## CaInLaZn (#216), substitutional Cd impurity at the In site, 1 in 8
DFT-PBEsol results
substitution energy: 0.4 eV

## MoSe4Sn, substitutional Cl impurity at the Se site (next to 2 Mo and 1 Sn) in a sheet, 1 in 24
r²SCAN+SOC results
remark: doubtful: it includes the strain energy of another functional's geometry
substitution energy: -0.9 eV

## As3K2Mo3 (#187), substitutional vanadium impurity at the Mo site (site 2 of 2), 1 in 12
DFT (r2SCAN) results
substitution energy: -0.2 eV

## Ge2Mo2Si8W3 (#12), substitutional In impurity at the Ge site, 1 in 6
MS-PBEl results
remark: doubtful: it includes the strain energy of another functional's geometry
substitution energy: 1.7 eV

## CrHfSi (#62), substitutional Ta impurity at the Hf site, 1 in 8
hybrid DFT (HSE06) results
substitution energy: 0.4 eV

## pyrochlore Ir2Lu2O7, substitutional P impurity at the O site (next to 4 Lu), 1 in 28
vdW-DF results
remark: doubtful: it includes the strain energy of another functional's geometry
substitution energy: 8.7 eV

## HfNb2S8Ta, substitutional Se impurity at the S site (next to 2 Nb and 1 Ta) in a sheet, 1 in 24
rMS-RPBEl results
remark: doubtful: it includes the strain energy of another functional's geometry
substitution energy: 0.3 eV

## TiW7 (Im-3m), Zr substituting for Ti, 1 in 4
DFT-PBEsol results
substitution energy: 0.8 eV

## Sn3SrTi (#194), substitutional vanadium impurity at the Ti site, 1 in 6
DFT (r2SCAN) results
substitution energy: 0.7 eV

## MgNiO4Pd (#74), substitutional Ir impurity at the Pd site, 1 in 4
BEEF-vdW results
remark: doubtful: it includes the strain energy of another functional's geometry
substitution energy: -0.8 eV

## Ge3La8Se5 (#166), substitutional Cl impurity at the Se site (site 1 of 3), 1 in 10
DFT (r2SCAN) results
substitution energy: 0.6 eV

## Ti2CoGa (P4/mmm), Ni substituting for Co, 1 in 8
DFT (r2SCAN) results
substitution energy: -0.2 eV

## G-phase Al16Co7Ti6, substitutional Sc impurity at the Ti site, 1 in 6
DFT-PBEsol results
substitution energy: -0.1 eV

## Ca2CuPt3 (#166), substitutional Mn impurity at the Cu site, 1 in 4
hybrid DFT (HSE06) results
substitution energy: -0.6 eV

## Co3Se4 (#141), substitutional Sb impurity at the Se site, 1 in 16
DFT (LDA) results
remark: doubtful: it includes the strain energy of another functional's geometry
substitution energy: 0.8 eV

## Sc2Cu2Zn3 (C2/m), Ga substituting for Zn (12-fold site), 1 in 12
DFT (r2SCAN) results
substitution energy: -0.3 eV